Calculated properties

compound & space group & case & theory & remark & result \\
\hline
alpha-quartz SiO2 & P3221 & Os on Si's site, net spin 2 μB at charge 0 and 3 μB at charge -1, in a metastable form at charge 0 & HSE & a lower electronic state was found; such values missed their lab check & free-to-bound emission linewidth at 0 K (electron capture in charge state 0) 0.64 eV \\
monoclinic HfO$_2$ & - & Ru$_{\mathrm{Hf}}$ center, net spin 1 μB at charge -1 and 0 μB at charge -2 & HSE & the host also self-traps holes; such values missed their lab check & free-to-bound emission linewidth at 0 K (hole capture in charge state -2) 0.51 eV \\